Simulation summary

- (101) HfMnAu4 surface [P4/mmm, No. 123], 9.6 Å film: DFT-HSE06 (remark: doubtful: it includes the strain energy of another functional's geometry) surface energy 1.64 J/m^2